First-principles data

Q: What does MACE-MPA-0 (machine-learned potential) give for Ti5Ru6As (space group Immm)?
A: The frequency of the lowest Γ-point optical mode (negative values denote imaginary frequencies) is 128.0 1/cm.

Task: estimate the AM05 result for MgY₂Al (space group P4/mmm).
Answer: density of states within about 0.4 eV of the Fermi energy 0.739 states/eV per atom

Q: What does GGA-PBEsol give for the point defect C_N (site 1 of 3) in VW₅N₆ (space group P6̄m2) (1-in-24 replacement)?
A: The substitution energy is -0.3 eV.

Q: What does r²SCAN give for the point defect F_O in ordered Ga₀.₅Al₀.₅O (space group R3̄m) (1-in-14 replacement)?
A: The substitution energy is 0.0 eV.

Q: What does r²SCAN give for Ta₃Au (space group P4/mmm)?
A: The density of states within about 0.2 eV of the Fermi energy is 0.864 states/eV per atom and the ⟨vF⟩ is 3.769 10⁵ m/s.

Q: What does HSE06 give for the point defect Te_S (site 4 of 5) in ordered Hg₀.₂₅Zn₀.₇₅S₀.₆₂₅Se₀.₃₇₅ (space group P3m1) (1-in-15 replacement) (remark: doubtful: it includes the strain energy of another functional's geometry)?
A: The substitution energy is 0.8 eV.

Task: estimate the SG4 result for the point defect Cu_Zn in Sc₂ZnAl₃ (space group P6₃/mmc) (1-in-6 replacement) (remark: doubtful: it includes the strain energy of another functional's geometry).
Answer: substitution energy -0.1 eV

Task: estimate the r²SCAN result for the neutral point defect V_Mo in MnMoP₂ (space group P6₃/mmc) (pure-element reservoirs, 32-atom supercell) (remark: doubtful).
Answer: formation energy E_f 2.9 eV